Within r2SCAN, an H atom (of a hydroxyl; nearest O at 0.996 and 1.80 Å; its O has Ga at 1.96 Å (which has 5 O), Zn at 2.12 Å (4 O), In at 2.40 Å (5 O)) at interstitial H (charge +1; as a hydroxyl; nearest metals Ga at 2.5 Å, Zn at 2.6 Å, Zn at 2.7 Å, In at 2.7 Å and Zn at 3.1 Å) in InGaZnO4 with an amorphous structure (remark: such values missed their lab check, which had only other elements; a learned potential made the glass) is found to have a ²H quadrupole coupling constant C_Q of 0.207 MHz and a ηQ of 0.05.